r²SCAN predicts that Pt<sub>i</sub> in orthorhombic SBT (space group Cmc2<sub>1</sub>, orthorhombic) has a Bader charge of the Pt atom in charge state +5 of 1.50 e, a Bader charge of the Pt atom in charge state +4 of 0.93 e and a Bader charge of the Pt atom in charge state +2 of 0.94 e.

r²SCAN gives Pt<sub>Zn</sub> in cubic ordered ZnSe<sub>0.25</sub>S<sub>0.75</sub> (space group P-43m, cubic) (atomically ordered alloy) (remark: this charge state isn't settled) a Bader charge of the Pt atom in charge state +1 of 0.37 e.